## monoclinic P21/c HfO2 with 12.5% cation-site Er doping and 3.12% of O sites vacant for charge compensation, fully relaxed, single Hf28Er4O62 SQS
HSE06 on r²SCAN+rVV10 geometries results
remark: not checked against measurements
total energy relative to the ferroelectric orthorhombic phase (Pca21): -44.2 meV per formula unit

## silicon (Si) (Fd-3m, cubic), In substituting for Si at the (111) coherent twin boundary, defect charge 0, associated carrier present (high-doping regime), vs. its site in the bulk
PBEsol on rescaled r²SCAN geometries (VASP) results
remark: not checked against measurements
site energy at 1.2 Å from the fault center (hexagonal stacking): -0.099 eV
E_site at d = 2.0 Å from the fault center (cubic layer): -0.068 eV

## clean α-Al2O3(0001) surface, etch step SF4(g) → F (on 1 Al) + SF3 (near the surface, with no covalent bond to it), where the SF3 is held as a cation (SF4 breaking its S-F bond), 1.37 nm² supercell
transition-state theory on rev-vdW-DF2//r²SCAN+rVV10 results
remark: not checked against measurements
decadic logarithm of the rate coefficient in s⁻¹ for passage over the barrier from the path's initial configuration at 25 °C: 10.3
decadic logarithm of the rate coefficient in s⁻¹ for passage over the barrier from the path's initial configuration at 250 °C: 11.5
decadic logarithm of the rate coefficient in s⁻¹ for passage over the barrier from the path's initial configuration at 600 °C: 12.1

## SiClN(CH3)2 adsorption on Ni-terminated δ-Ni2Si(100), axes ordered b < a < c
rev-vdW-DF2 results
q_Bader(ads): 0.18 e
ΔΦ (after minus before adsorption) at one adsorbate per 1.05 nm²: -0.54 eV
largest harmonic frequency of the adsorbed species: 3051 1/cm

## InGaZnO4 (amorphous, bare surface), N atom (in C8H24N4Ta; bonded to 2 C and Ta, and to Ga of the surface) of the adsorbed product of the step Ta(NMe2)5 → Ta(NMe2)4* + NMe2*, adsorbate coverage of 0.86 per nm²
r²SCAN ΔSCF on r²SCAN+rVV10 geometries results
remark: its lab check passed, but had no case like this; one small patch, and a learned potential made the glass; the product may have lower forms
N 1s core-level binding energy (CLBE, from the surface's pre-adsorption vacuum level, aligned to one measured peak): 404.33 eV

## helium–selenium neutral-atom pair in isolation, head-on approach along the lowest potential curve found, at the stated c.m. energy
scalar-relativistic PBE0 results
remark: not checked against measurements
internuclear separation at closest approach for E = 1000 eV: 0.2337 Å
internuclear separation at closest approach for E = 3000 eV: 0.1336 Å

## cobalt aluminide (CoAl) (Pm-3m, cubic), under uniaxial tension along [111], all other stress components relaxed
r²SCAN results
remark: not checked against measurements; run without spin, though a magnetic state lies lower at the highest stress
critical engineering strain εc at peak tensile stress: 25 %

## clean Co(0001) single-crystal surface, ordered monolayer of the amine C12H27N (R-NH2 → RNH2*, R = dodecyl), 4.76 × 10¹⁴ molecules/cm², 1 per cell
rev-vdW-DF2 results
remark: this kind of calculation missed its lab check; such tilts were far too large
chain tilt with respect to the substrate normal: 34 °